When monoclinic GeLi₂MgS₂Se₂ (space group No. 5) is calculated with HSE06 hybrid DFT, the mixing enthalpy with respect to I-4 Li₂MgGeS₄ and I-4 Li₂MgGeSe₄ is 5.333 meV atom⁻¹.